C28H10F8Te4 (P2_1/c) was studied in r2SCAN+D3(BJ), where its mean electron mass equals 3.03 m_e. LiAlC4N4 (P-43m) was studied in DFT-r2SCAN, where its mean electron mass equals 1.92 m_e. C12H8N2O4 (P-1) (at 1 GPa) was studied in HSE06+D3, where its mean electron mass equals 0.91 m_e. Pb3AsO4F3 (P1) was studied in vdW-DF-C09, where its mean electron mass equals 1.28 m_e. Within DFT-PBEsol, In4AlP2Sb3 (C2) (shear strain of +3.6% between the [001] and [010] directions) (remark: doubtful: the gap is so narrow that the bands may be inverted) is found to have a mean electron mass of 0.03 m_e. Within mBEEF, LuAgS2 (I41md) (at 6 GPa) (remark: doubtful: the result may have an error that comes from the set-up or the analysis) is found to have a mean electron mass of 0.40 m_e. Within r2SCAN+D4, silicon dioxide (P6_322) (under uniaxial strain of -0.8% in the [0001] direction) is found to have a mean electron mass of 0.57 m_e. Experimentally, SiO2 (amorphous) has an electron mass of 0.5 m_e (film, tunnelling effective mass, thermally grown thin oxide, Fowler-Nordheim tunnelling). ZrS3 (Cmcm) (+1.5% uniaxial strain along [001]) was studied in GFN1-xTB (tight binding) (remark: doubtful: it relaxed to a cell whose proportions differ from the given one's by over 8%), where its mean electron mass equals 0.59 m_e. Within DFT-r2SCAN, thoreaulite (Ta2SnO6) (ε_biax = -1.5% in the (010) plane) (remark: doubtful) is found to have a mean electron mass of 1.60 m_e. C2H6Cd (P21/c) was studied in vdW-DF, where its mean electron mass equals 0.95 m_e. Within DFT-HSE06, KPbCoH6 (Cm) (remark: doubtful) is found to have a mean electron mass of 0.86 m_e. Within DFT-r2SCAN, SnGeSi3 (C2/m) is found to have a mean electron mass of 0.24 m_e. Within DFT-r2SCAN, Fr2SnH6 (P-3m1) is found to have a mean electron mass of 0.33 m_e. Ca2ScSbO6 (P4/mmm) was studied in MS2, where its mean electron mass equals 0.37 m_e. Within DFT-PBEsol, C4H7I2NSe2 (Cc) (keeping the C4H7I2NS2 lattice) (remark: doubtful) is found to have a mean electron mass of 3.90 m_e. Within HSE06+D3, selenium(IV) oxide (P2_12_12_1) (shear strain of +1.2% between the [100] and [001] directions) (remark: doubtful) is found to have a mean electron mass of 1.46 m_e. Within HSE06+D3(BJ), stannous oxide (Pmn2_1) (shear strain of +6.75% between the [100] and [001] directions) is found to have a mean electron mass of 0.34 m_e. SrGeF (R-3m) was studied in HSEsol, where its mean electron mass equals 0.10 m_e. Within DFT (LDA), Na2CuCl3 (I4/mmm) is found to have a mean electron mass of 0.37 m_e. Within DFT-r2SCAN, Cs2Rb2AgAuP2 (C2) (shear strain of +3.6% between the [010] and [100] directions) (remark: doubtful) is found to have a mean electron mass of 0.47 m_e. Within AM05, cesium hexafluoroosmate(V) (R-3m) (under uniaxial strain of +0.5% in the [1-100] direction) (remark: doubtful) is found to have a mean electron mass of 5.46 m_e. HgAlInS2Te2 (C2) was studied in WC (remark: doubtful), where its mean electron mass equals 0.14 m_e. Within MS2, WMoO6 (R3m) (-1% biaxial strain in the (0001) plane) is found to have a mean electron mass of 0.81 m_e. Cu6SnMoS8 (F-43m) (at 2 GPa) was studied in DFT-r2SCAN (remark: doubtful), where its mean electron mass equals 2.21 m_e. In2GaAlN4 (Imm2) was studied in PBEsol+D3, where its mean electron mass equals 0.13 m_e. scheelite strontium tungstate (I4_1/a) (under uniaxial strain of +1.5% in the [110] direction) was studied in DFT-r2SCAN (remark: doubtful), where its mean electron mass equals 2.96 m_e. Pb2ZnS2Se (Cmc2_1) (ε_biax = -0.5% in the (001) plane) was studied in DFT-r2SCAN, where its mean electron mass equals 0.38 m_e. AgAl3P2Se2 (P-4m2) (keeping the AgAl3As2Se2 lattice) was studied in HLE17, where its mean electron mass equals 0.21 m_e. Within optPBE-vdW, bismuth antimonate (Cmmm) is found to have a mean electron mass of 0.38 m_e. Within DFT-r2SCAN, MgAs2O6 (P-42_1m) is found to have a mean electron mass of 0.26 m_e. C2H8N6NiS2 (P21/c) was studied in optB88-vdW, where its mean electron mass equals 2.58 m_e. C11H17NO3 (P1) was studied in rVV10 (remark: doubtful: the cell isn't fully relaxed), where its mean electron mass equals 4.93 m_e.